Simulation summary

In2GaAl3Sb3As3 (Cm); r2SCAN; density: 4.838 g/cm³; mean distance to the nearest neighbour: 2.565 Å; lattice constant a: 7.397 Å; lattice constant b: 12.82 Å; lattice constant c: 7.442 Å; β of the conventional cell: 109.3 °
tetragonal LaB12Si (P4/mmm); MACE-MPA-0 (machine-learned potential); formation energy: -0.07 eV/atom
hexagonal SnSiC2 (P6_3mc), -1.5% uniaxial strain along [11-20]; SevenNet-l3i5 (machine-learned potential); energy relative to the unstrained cell: 2.152 meV/atom; uniaxial stress, positive in tension: -3.485 GPa
monoclinic Zr3NiSi4 (Pm), on the lattice of Zr3TiSi4; PBEsol; density of states within about 0.2 eV of the Fermi level: 0.557 states/eV per atom
L12 MnNi3 (Pm-3m), +1% biaxial strain in the (111) plane, other dimensions held; PBE; net magnetic moment: 1.17 μB/atom; vs measured: unstrained MnNi3 (Cu3Au(L1_2) type, ordered, Pm-3m): saturation moment per atom 1.1 μB (extrapolated to 0 K, highest reported value)
monoclinic SnGe4SeTe4 (Cm), -3% biaxial strain in the (100) plane, other dimensions held; rVV10; mean electron effective mass: 0.29 m_e
hexagonal TiZn2 (P6_3/mmc); WC; density of states within about 0.4 eV of the Fermi level: 0.695 states/eV per atom; spin polarisation near the Fermi level: -12.36 %; largest spin moment on one atom: 0.915 μB
orthorhombic PdAuSn8 (C222); MACE-MPA-0 (machine-learned potential); volume: 25.4 Å³/atom
MgHgZnTe3 (P3m1); PBE; formation energy: -0.47 eV/atom
hexagonal Cu2InGaO4 (P-6m2); PBE; formation energy: -1.16 eV/atom
GeBi2Te4, sheet; PBEsol (remark: without LO-TO splitting); highest zone-center phonon frequency: 181 cm-1
hexagonal Sc4CdPb (P-6m2); PBEsol; density: 6.163 g/cm³; mean distance to the nearest neighbour: 2.953 Å; lattice constant a: 5.011 Å; lattice constant c: 6.190 Å; mean distance from the Cd site to its 11 nearest neighbours: 3.138 Å
trigonal HgZnS2 (P3m1), -2% uniaxial strain along [11-20]; PBE; mean transverse strain: 0.626 %
trigonal CdMgSSe (P3m1), +1.5% biaxial strain in the (0001) plane; revTPSS; calculated smallest direct gap: 1.752 eV
orthorhombic Cu2In2HfSnO8 (Imm2); LDA; density of states within about 0.4 eV of the Fermi level: 0.357 states/eV per atom; spin polarisation near the Fermi level: -18.65 %; largest spin moment on one atom: 0.113 μB
monoclinic HfTiSe4 (P2_1/m); PBE; formation energy: -1.09 eV/atom